Crystal & Symmetry & System & Functional & Mean tensile surface stress (τ$_{11}$ + τ$_{22}$)/2 [N/m] \\
\hline
Y$_{6}$La$_{5}$Ca & C2/m, no. 12 & (001)-oriented surface, outermost layer half a plane of CaLa$_{2}$, subsurface 3 Y & r2SCAN & 0.3 \\
Ni$_{2}$DyP$_{2}$ & I4/mmm, no. 139 & (101)-oriented surface, outermost layer P, subsurface Ni & r2SCAN & 1.4 \\
NbS$_{2}$F$_{2}$ & P-1, no. 2 & (2-12)-oriented surface, outermost layer 2 F (out of SF$_{2}$), subsurface S (out of Nb$_{2}$S$_{2}$), SF$_{2}$, Nb$_{2}$S (out of Nb$_{2}$S$_{2}$), S (out of SF$_{2}$) and SF$_{2}$ & r²SCAN+rVV10 & 0.0 \\
Ti$_{5}$Ge$_{4}$ & Pnma, no. 62 & (001)-oriented surface, outermost layer half a plane of Ti, subsurface 2 Ge, Ge, Ge, 2 Ti, 2 Ti, 2 Ti, 2 Ti, Ge, Ge, 2 Ge, 2 Ti and 2 Ge & r2SCAN & 1.5 \\